{"formula": "GaAlO₃", "sg": "No. 161", "case": "(11-20)-oriented surface, 4.9 Å slab", "xc": "DFT (PBEsol)", "ionization energy [eV]": 6.84}
{"formula": "TaNb₅N₆", "sg": "No. 174", "xc": "RPBE", "remark": "doubtful", "density of states N(E) averaged over approximately EF ± 0.4 eV [states/eV per atom]": 0.143}
{"formula": "InGa₂AlO₆", "sg": "No. 8", "case": "neutral lithium in an interstitial position, 30 atoms/cell", "xc": "DFT (PBE)", "largest atomic shift in the host crystal [Å]": 0.166}
{"formula": "Mo₂Fe", "case": "(001) thin film, ~13 Å slab cut parallel to {110} of the cubic parent structure, with Re occupying the outermost Mo sites", "xc": "optB86b-vdW", "work function [eV]": 5.47}
{"formula": "BaSrZr₂O₆", "sg": "No. 225", "xc": "DFT (PBE)", "bulk elastic modulus [GPa]": 151}
{"formula": "TaNbN2", "sg": "Pmm2", "xc": "DFT (PBE)", "lattice parameter a [Å]": 2.891, "unit-cell parameter b [Å]": 2.957, "c lattice constant [Å]": 5.119, "density [g/cc]": 11.45, "mean nearest-neighbor separation [Å]": 2.228, "avg. distance from N to its 6 NNs [Å]": 2.237}
{"formula": "VAlO₃", "sg": "No. 148", "xc": "DFT (PBEsol)", "remark": "doubtful", "density of states N(E) averaged over approximately EF ± 0.4 eV [states/eV per atom]": 0.379, "spin polarization around the Fermi energy [%]": 90.02}
{"formula": "ordered Hf₀.₅Zr₀.₅C", "sg": "No. 129", "xc": "PET-OMAD-S (machine-learned potential)", "mean atomic volume [Å³ per atom]": 12.5}